Task: estimate the PBEsol result for an isolated sheet of HfNbSeSTe₂ (+2.4% in-plane uniaxial strain perpendicular to the shortest lattice vector).
Answer: energy relative to the unstrained structure 3.732 meV/atom and uniaxial membrane stress (negative in compression) 1.277 N/m

Task: estimate the MACE-MPA-0 (machine-learned potential) result for Pt5InAs (P4/mmm) (+2% biaxial strain in the (100) plane).
Answer: energy relative to the unstrained structure 7.030 meV/atom and half-trace of the in-plane stress tensor (compression negative) 3.199 GPa

Task: estimate the PET-OMAD-S (machine-learned potential) result for Li₅In₄ (P3̄m1, trigonal) (under uniaxial strain of +2.4% in the [112̄0] direction).
Answer: energy relative to the unstrained structure 1.397 meV/atom and tension-positive uniaxial stress 1.020 GPa

Task: estimate the PBE result for rhombohedral BaTiO3 (R3m) (+1% uniaxial strain along [0001]).
Answer: energy relative to the unstrained structure 0.663 meV/atom and tension-positive uniaxial stress 1.831 GPa

Task: estimate the PET-MAD-S 1.6 (machine-learned potential) result for GaVO4 (Pmc21) (-3% biaxial strain in the (001) plane).
Answer: energy relative to the unstrained structure 16.39 meV/atom and half-trace of the in-plane stress tensor (compression negative) -7.950 GPa

Task: estimate the PET-OMat-S (machine-learned potential) result for MnCoB2 (Pmn21) (+1% uniaxial strain along [100]).
Answer: energy relative to the unstrained structure 0.823 meV/atom and tension-positive uniaxial stress 3.302 GPa

Task: estimate the PBEsol result for In₅Al₂PAs₆ (Imm2, orthorhombic) ((001) biaxial strain, ε = -1.5%).
Answer: energy relative to the unstrained structure 3.225 meV/atom and half-trace of the in-plane stress tensor (compression negative) -1.321 GPa

Q: What does PET-OMAD-S (machine-learned potential) give for HgZnS₂ (P2, monoclinic) (+2.4% strain along the [001] axis, no transverse cell relaxation)?
A: The energy relative to the unstrained structure is 3.766 meV/atom and the tension-positive uniaxial stress is 2.503 GPa.